GAM gives RuNiAl2 (P4/mmm) a softest optical mode frequency at q = 0 (negative if unstable) of 177.0 cm^-1. PET-MAD-S 1.6 (machine-learned potential) predicts that RaCaScPO6 (F-43m, No. 216) has a softest optical mode frequency at q = 0 (negative if unstable) of 97.23 cm^-1. rVV10 predicts that VW3S7Te (P3m1, No. 156) has a softest optical mode frequency at q = 0 (negative if unstable) of 14.99 cm^-1. MACE-MPA-0 (machine-learned potential) gives the Hf-Hg-Ga compound HfHgGa2 (P4/mmm, No. 123) a softest optical mode frequency at q = 0 (negative if unstable) of 79.19 cm^-1. PET-OMAD-S (machine-learned potential) gives Pb5MgSeTe5 (P3m1) a softest optical mode frequency at q = 0 (negative if unstable) of 26.33 cm^-1. PET-OMAD-S+D3(BJ) (machine-learned potential) predicts that the beryllium cadmium selenide BeCd6Se7 (R3, No. 146) has a softest optical mode frequency at q = 0 (negative if unstable) of 40.59 cm^-1. MACE-MPA-0 (machine-learned potential) predicts that the Sc-Nb-Co compound ScNb3Co8 (R3m, No. 160) has a softest optical mode frequency at q = 0 (negative if unstable) of 65.58 cm^-1. DFT-PBEsol gives La2PtAuGa4Al8 (I4/mmm, No. 139) a softest optical mode frequency at q = 0 (negative if unstable) of 72.63 cm^-1. PET-OMat-S (machine-learned potential) gives the platinum telluride Pt3Te2 (R32, No. 155) a softest optical mode frequency at q = 0 (negative if unstable) of 82.89 cm^-1. PET-OMat-S (machine-learned potential) predicts that the lead tin copper selenide PbSnCuSe3 (P2_1/m, No. 11) has a softest optical mode frequency at q = 0 (negative if unstable) of 28.07 cm^-1. rev-vdW-DF2 gives InAlS2Se (Cmc2_1, No. 36) a softest optical mode frequency at q = 0 (negative if unstable) of 40.61 cm^-1. PET-MAD-S 1.6 (machine-learned potential) predicts that the Ta-W-Mo compound Ta3W2Mo (Cmmm, No. 65) has a softest optical mode frequency at q = 0 (negative if unstable) of 95.23 cm^-1.